Computed values

- SiO2 (space group P41212), low-cristobalite structure, pulled along [110], all other stress components zero: DFT-r2SCAN (remark: the structure may change to another form before the highest stress; past the first instability in r2SCAN) distance between the Si-O neighbours that the load stretches most (at 15% tensile strain) 1.616 Å, distance between the Si-O neighbours that the load stretches most (at 15.3% tensile strain) 1.617 Å, distance between the Si-O neighbours that the load stretches most (at 15.6% tensile strain) 1.617 Å, distance between the Si-O neighbours that the load stretches most (at 16.2% tensile strain) 1.618 Å, distance between the Si-O neighbours that the load stretches most (at 17.5% tensile strain) 1.620 Å, distance between the Si-O neighbours that the load stretches most (at 20% tensile strain) 1.627 Å